{"formula": "aqueous cleavage of the Si-O bond of Si(OH)-O at a corner of the prism Si6O9, on the edge between its two triangles, whose other corners bear H (a cluster model of SiO2) by H3PO4", "case": "1 M etchant, 3 more waters treated explicitly, associative channel", "xc": "PBE0-D3(BJ)/SMD//B3LYP-D4", "remark": "this method missed its lab check; the change with temperature is unreliable", "log10 of the Eyring rate constant per bond (s⁻¹) at 80 °C and 1 M etchant": -1.4, "log10 of the Eyring rate constant per bond (s⁻¹) at 160 °C and 1 M etchant": -0.8}
{"formula": "sixfold-coordinated site on the α-AlF₃ (01-12) surface", "case": "ligand transfer F* + Hhfac → hfac* + HF, which hands hfac to a top Al atom (originally bonded to 6 F), surface unit cell of 1.92 nm²", "xc": "RPBE//r²SCAN+rVV10", "remark": "not checked against measurements", "E_ads of the reactant prior to reaction (more negative = stronger binding) [eV]": -0.32, "energy of the separated products relative to the separated reactants [eV]": 0.16, "energy change from the separated reactants to the products as adsorbed, desorption not included [eV]": -0.25, "desorption energy of the product molecule [eV]": 0.41, "net reaction energy including product desorption, relative to the separated reactants, for the lowest-energy surface form found [eV]": 0.38}